First-principles data

## TiO2 (P42/mnm), rutile-type structure
r²SCAN results
length of lattice vector a: 4.597 Å
cell length c: 2.953 Å
observed: a = 4.592, c = 2.957 Å (rutile)

## gaseous ZrCl3(hfac), name: trichloro(hexafluoroacetylacetonato)zirconium
binary-encounter-Bethe (BEB) theory on G0W0 levels//ωB97X-D3(BJ) results
remark: not checked against measurements
total electron-impact ionization cross section at 100 eV: 30.8 Å²
total electron-impact ionization cross section at 200 eV: 26.2 Å²
total electron-impact ionization cross section at 500 eV: 16.3 Å²
total electron-impact ionization cross section at 1000 eV: 10.1 Å²

## (Ca, Si)-codoped w-GaN with Ca on 8.33% and Si on 8.33% of cation sites, (0001) layer under equibiaxial strain of -2%, one Ga$_{40}$Ca$_{4}$Si$_{4}$N$_{48}$ special quasi-random cell, domain-wall-free polarity inversion through the h-BN-like layered structure
LDA results
remark: not checked against measurements
ferroelectric switching barrier: 626.0 meV per formula unit
relative energy of the reversed state (initial state = 0, dopants not redistributed): -0.4 meV per formula unit
P$_{s}$ along c (ΔP/2): 143.2 μC/cm2

## amorphous In-Ga-Zn oxide (In:Ga:Zn = 2:3:1), O atom (bonded to 1 In and 2 Ga; 3.88 Å from the defect) at an O vacancy holding one H (charge -1; as H on metal; the missing O was bonded to 2 In, 1 Ga and 1 Zn; nearest metals In at 1.7 Å, Zn at 2.2 Å, Ga at 2.3 Å, In at 3.1 Å and Ga at 3.4 Å)
LAK on r2SCAN geometries results
remark: such values missed their lab check; a learned potential made the glass; it may ionize in a larger cell; metals trap two of the electrons, and in HSE06 such forms are almost never as stable as charge +1
nuclear quadrupole coupling constant C_Q of ¹⁷O: 4.41 MHz

## amorphous indium gallium zinc oxide with an atomic ratio of In:Ga:Zn = 4:2:3, O atom (bonded to 1 In, 1 Ga and 1 Zn; 2.85 Å from the defect) at an O vacancy (charge 0; the missing O was bonded to 1 In, 1 Ga and 2 Zn; nearest metals Ga at 1.5 Å, Zn at 1.7 Å, Zn at 2.1 Å, In at 2.4 Å and Zn at 3.4 Å)
r²SCAN results
remark: not checked against measurements; a learned potential made the glass; with the core hole its sign may differ
initial-state O 1s core-level shift (CLS) from the mean O binding energy in the defect-free film: 0.07 eV
O 1s binding energy shift without final-state effects, relative to the same atom in the absence of the defect: -0.20 eV

## product complex of the gas-phase silylation NbH3Cp2 + SiH4 → NbH3(SiH3)Cp + CpH, spin multiplicity 1
ωB97X-D3(BJ) results
Mayer BO (H-Si, longer additional reactant–reactant bond): 0.42
overall charge on the first reactant's atoms by Hirshfeld (stockholder) partitioning: 0.04 e

## aqueous oxidation of the Si-Si bond of SiF-Si at a corner of a ten-atom cage cut from silicon and capped with H, as on a (111) face (a cluster model of silicon) by H2O2 with F⁻, 3 more explicit waters, c(etchant) = 1 mol/L, etchant preassembled, oxidation in multiple steps
LC-ωPBE-D3(BJ)/SMD//B3LYP-D4 results
remark: this method missed its lab check
activation free energy at 25 °C (largest rise from the reactants or any earlier minimum): 90.5 kJ mol⁻¹
log10 of the per-bond transition state theory rate in s⁻¹ at 25 °C with 1 M preformed etchant complex: -3.1

## alpha-Al$_{2}$O$_{3}$, Ta$_{i}$ defect, charge 0, spin 1/2, about C1 symmetry, nucleus: Ta with 6 O at 2.16 to 2.22 Å and 2 Al at 2.31 Å, part of the defect and with the most spin
DD-PBE0 on HSE06 geometries results
remark: transition-metal guests' couplings missed their lab check; the orbital term is left out, and may be large; the isotropic part lacks core polarization
A$_{dip}$(¹⁸¹Ta) (A∥ = A$_{iso}$ + 2A_dip): 35.9 MHz

## (100) ScF$_{3}$ at the fivefold site, reaction Sc(NMe3)* + 3 F* → Sc vacancy + ScF3(NMe3)(g) at a top Sc atom (originally bonded to 5 F), surface unit cell of 1.62 nm²
HSE06-D3(BJ)//r2SCAN+rVV10 results
remark: not checked against measurements; includes a rearrangement of the surface; the vacancy's form may be peculiar to r2SCAN+rVV10
etch product desorption energy: 5.89 eV

## bare (110)-oriented W, band of the symmetric W-O stretch of O bonded to C and two W (one mode per cell) at the reacting site after the step Ru(dmbd)(CO)3 → Ru(dmbd)(CO)2* + CO* (dmbd = 2,3-dimethylbutadiene), 1.1 nm² supercell
rev-vdW-DF2 results
remark: such values missed their lab check in r2SCAN+rVV10; the product may have lower forms
vibrational frequency in the harmonic approximation: 406 cm-1

## GaN(0001) with 75 % Cl coverage relative to top-layer Ga, ligand transfer Cl* + Hhfac → hfac* + HCl, which hands hfac to a top Ga atom (originally bonded to 3 N and 2 Cl), surface unit cell of 1.05 nm²
RPBE//r2SCAN+rVV10 results
remark: not checked against measurements; other bonds change too; the polar slab has an unscreened field
energy change of reaction, separated reactants to products after desorption: 2.06 eV
reaction energy before product desorption, relative to the separated reactants: 3.08 eV

## Cl on O's site in amorphous InGaZnO4 (cooled at 270 K/ps), at an O site originally bonded to Ga at 1.83 Å, Zn at 2.02 Å, In at 2.14 Å, In at 2.21 Å
HSE06 results
remark: a learned potential made the glass; not checked against measurements; one site in one model
Fermi level, counted upwards from the conduction band minimum, at which the ion takes two electrons and parts into a neutral O vacancy and a distant ion (charge +1): -0.34 eV

## amorphous InGaO_x (In/Ga = 1/5), Ga atom (bonded to 4 O; 3.05 Å from the defect) at interstitial H (charge -1; as H on metal; nearest metals Ga at 1.6 Å, Ga at 1.9 Å, Ga at 2.6 Å, Ga at 2.9 Å and Ga at 3.0 Å)
HSE06 on r2SCAN geometries results
remark: such values missed their lab check; a learned potential made the glass; usually not the lowest form at this charge
gallium-71 quadrupolar coupling C_Q: 17.5 MHz

## fluorinated monoclinic HfO$_{2}$(001), with 7.6 bridging F per nm², after adsorbing 7.6 HF per nm², removal of one surface atom as HfF4(g), surface unit cell of 1.05 nm²
RPBE//r2SCAN+rVV10 results
remark: not checked against measurements; a rebuilt layer, which a real surface needn't reach; an upper bound; the starting surface has a lower form
lowest-energy removal cost among the sites examined, any ligands taken off the surface: 1.35 eV

## amorphous InZnO_x (In/Zn = 2/1), O atom (bonded to 3 In and 1 Zn; 2.85 Å from the defect) at interstitial H (charge -1; as a hydroxyl; nearest metals Zn at 2.5 Å, In at 2.6 Å, In at 2.6 Å, Zn at 2.7 Å and In at 2.9 Å)
r²SCAN results
remark: not checked against measurements; a learned potential made the glass; it may ionize in a larger cell; metals trap two of the electrons, and in HSE06 such forms are almost never as stable as charge +1; includes a lasting rearrangement of the glass; without the cell's charged background, about 0.2 eV higher per unit of positive charge; with the core hole its sign may differ
initial-state O 1s core-level shift (CLS) from the mean O binding energy in the defect-free film: 0.05 eV
O 1s binding energy shift without final-state effects, relative to the same atom in the absence of the defect: -0.16 eV

## Al (Fm-3m), Cu-F pair (Cu on Al's site and F off-centre on a vacant Al site), 108-site supercell, 2.40 Å apart, on lattice sites 2.82 Å apart, sharing no host neighbours, F beside 2 Al
PBEsol on rescaled r2SCAN geometries results
remark: the same calculation in r2SCAN missed its lab check on indium's pairs in Cu and Ag; may include binding to the vacancy beside F; may not be converged with the k-mesh
binding energy of the complex (positive if association is favoured): 0.053 eV

## amorphous As$_{2}$Se$_{3}$ network, one NH3 molecule, at the limiting aperture of a single model cell, centered 2.09 Å from the closest atom of the undeformed glass, with a nearest contact of 2.48 Å from diffusant N to network As
r2SCAN+rVV10 results
remark: not checked against measurements; a learned potential made the glass; a lower path may be missing
percolation barrier for permeation through the glass, measured from the free gas: 0.12 eV
ZPVE contribution to the permeation energy barrier: 0.09 eV

## Mo (Im$\bar{3}$m), cleavage fracture along a (100) sheet of B_i defects, 2.52 B atoms/nm² (1 per 4 primitive surface cells), charge-neutral supercell, cleaved between atomic layers 1.58 Å apart
r2SCAN+rVV10 on r2SCAN geometries results
remark: not checked against measurements; r2SCAN probably overstates the clean faces' magnetism
relaxed ΔW$_{sep}$ per B atom (bulk-to-surface E$_{seg}$, negative if embrittling): -2.85 eV
relative change in relaxed work of separation with respect to the pure crystal: -15.4 %
relaxed cleavage energy (sum over both faces): 6.33 J/m2

## wurtzite AlN (P63mc), B on Al's site next to Ga on Al's site, charge 0, atom: Ga with 4 N at 1.92 to 1.99 Å, part of the defect
r2SCAN ΔSCF results
remark: such values missed their lab check, which had only other elements
Ga 2p BE shift referenced to the gallium-on-aluminum defect with charge 0: 0.00 eV
initial-state component of the Ga 2p XPS chemical shift, referenced to gallium substituting for aluminum in the 0 charge state: 0.02 eV
final-state component of the Ga 2p CLS (vs. Ga_Al with q = 0): -0.02 eV

## Zr substituting for Ru at the Σ3 (111)[1$\bar{1}$0] symmetric tilt grain boundary in RuAl with the CsCl structure, one solute per 0.62 nm² of boundary area
r²SCAN results
remark: not checked against measurements; the fracture surfaces are metastable
Rice-Wang change in work of separation per solute atom, solute at its most stable site on either fracture surface (negative if embrittling): -1.46 eV
ΔW$_{sep}$ (solute at its lowest-energy fracture-surface site): -0.38 J/m2
solute segregation energy to the free surface of RuAl, substitutional bulk reference, most favourable site on either fracture surface (negative favours segregation): -1.71 eV

## reaction Hf(NH3)Cp2Cl* → HfCp2Cl* + NH3* on Hf/N-terminated HfN(100)
optB88-vdW//rev-vdW-DF2 results
remark: this method puts whole depositions too far uphill
reaction energy relative to isolated adsorbed species, without coadsorbate interactions: -1.50 eV

## B-for-Ti substitution in amorphous Ti$_{38}$B$_{25}$N$_{37}$, average over sites
PBEsol on r2SCAN geometries results
remark: not checked against measurements; a learned potential made the glass; some hops don't start from their lowest state; some hops differ from the host atom's; sites were chosen for an easy hop of the host's atom
solute–vacancy binding energy for an adjacent Ti vacancy (positive = attraction): 0.38 eV
ΔE$_{a}$ vs Ti self-diffusion, vacancy hop (barrier difference − binding): -0.68 eV

## a Ga vacancy with added H near the interface of amorphous HfO2 on amorphous InGaZnO4, 1.0 Å into the amorphous InGaZnO4 from interface 1
HSE06 results
remark: one site in one model; its depth differs with its charge
net magnetic moment (spin only) in charge state +1: 1 μ_B
d$_{min}$ of the H atom (bond to O, q = +1): 0.985 Å
IAO charge of the H atom, charge state +1: 0.38 e
peak single-atom spin from Hirshfeld population analysis, on O, in the +1 charge state: 0.49 μ_B

## beta-Ga2O3 (C2/m), Co on Ga's site, on the Ga site with 6 O neighbours at a mean 2.00 Å, net spin 2 μB at charge 0 and 3 μB at charge -1, in a metastable form at charge 0
HISS results
remark: a lower electronic state was found; the host also self-traps holes; such values missed their lab check
vertical emission energy for recombination of a valence band hole with the defect in charge state -1: 1.18 eV
vertical photoionization energy for hole emission from charge state 0: 3.86 eV

## H-terminated Si$_{0.5}$Ge$_{0.5}$(100)-(2×1) with one H per dimer atom, etch step H(g) → H (on the site's neighbour Ge), with the surface's Ge-Ge parted (the first reaction of H• near the Ge-Ge back bond of (*Ge)(*Si)GeH2; once the site has reacted with 1 H2), near the site: one Ge that starts bonded to Si at 2.39, Ge at 2.43, Ge at 2.44 and Ge at 2.45 Å, 1.22 nm² cell
r2SCAN+rVV10 results
remark: one random arrangement of the alloy
outward supercell dipole with surface-bound products minus that of the starting surface: -0.06 e Å

## substitutional Al (Si site) at the (111) twin boundary of NiSi in the MnP structure, 2.63 solutes per nm² of boundary
LAK + Landauer transport results
remark: the same calculation in r2SCAN missed its lab check on pure metals' clean boundaries; the solute hardly binds there; the solute's site lies off the boundary plane; may not be converged
Δγ$_{GB}$ (specific resistance change from the clean GB): 0 fΩ m²
resistance-area product: 1.63 fΩ m²
average electron reflection coefficient: 49.7 %
Landauer conductance per unit area: 0.3055 ×10¹⁵ S/m²

## NbN (P-6m2), Bi migration by the vacancy mechanism, on N's site, paired with a vacancy of N
r²SCAN results
Bader charge of Bi in the lowest-energy configuration: -0.69 e
Bi magnetic moment in the lowest-energy configuration: 0 μ_B
relaxation volume in the lowest-energy state: 25.1 Å3
d$_{min}$(Bi-Nb) in the lowest-energy configuration: 2.49 Å
d$_{min}$(Bi-N) in the lowest-energy configuration: 3.02 Å

## aqueous conversion of [Sc(C2HO4)(H2O)5]²⁺ (distorted pentagonal bipyramidal, singlet, ligand bound by 2 carboxyl O, protonated at carboxyl O) to [Sc(C2HO4)(H2O)7]²⁺ (dodecahedral, singlet, ligand bound by 1 carboxyl O, protonated at carboxyl O), balanced by liquid water; ligand, in any protonation state: oxalate
PBE0-D3(BJ)/SMD//B3LYP-D4 with no outer waters results
remark: not checked against measurements
standard-state Gibbs free energy change (25 °C): 40.3 kJ mol⁻¹

## (OH + H)/Ge(100)-(2×1) (one pair per dimer, all OH on one side of the row), Si atom (in Cl3Si; bonded to 3 Cl, and to O of the surface) of the adsorbed product of the step O-H* + SiCl4 → O-SiCl3* + HCl, adsorbed at a surface density of 0.78 × 10¹⁴ per cm²
PBEsol ΔSCF on r2SCAN+rVV10 geometries results
remark: not checked against measurements; the product may have lower forms
E$_{B}$(Si 2p3/2) − E$_{B}$(Si 2p3/2 of Si bonded to 4 Cl in gas-phase SiCl$_{4}$): -2.12 eV

## reaction Ru(EtCp)(dmpd)* → Ru(dmpd)* + (EtCp)* on Ru(10-15) precovered with 5.9 O per nm², 1.69 nm² cell, dmpd: 2,4-dimethylpentadienyl
harmonic transition-state theory on RPBE//rev-vdW-DF2 results
remark: the barrier may be far too high, as the path may not begin at the reactant's lowest pose; the layer rearranges into a higher form than its reference, and a lower one may exist; the search may have missed a lower arrangement of the layer; may be too fast, as any rise to the separated fragments isn't counted
log10 of the reactive uptake coefficient at 300 °C, excluding site blocking by the layer: -21.1

## Pt$_{2}$Al$_{3}$ (P$\bar{3}$m1), free-standing [0001] nanowire (d = 0.81 nm), wire stoichiometry Al$_{10}$Pt$_{7}$, 17 atoms in the 1D unit cell
PBEsol on rescaled r2SCAN geometries results
density of states at the Fermi level: 0.497 states/(eV atom)

## PtF$_{6}$ + CH$_{3}$C(O)OH → Pt(CH$_{3}$C(O)O)F$_{5}$ + HF (protonolysis, gas phase)
transition-state theory with Eckart tunneling on r2SCAN-D4//ωB97X-D3(BJ) results
remark: the same calculation in ωB97M-V missed its lab check on rates; overstated, as the saddle lies below the reactants; strong spin-orbit coupling is left out
log10 of the bimolecular rate constant in cm³/(molecule·s) at 100 °C (high-pressure limit): -18.8
log10 of the bimolecular rate constant in cm³/(molecule·s) at 200 °C (high-pressure limit): -17.5
log10 of the bimolecular rate constant in cm³/(molecule·s) at 300 °C (high-pressure limit): -16.5
log10 of the bimolecular rate constant in cm³/(molecule·s) at 400 °C (high-pressure limit): -15.9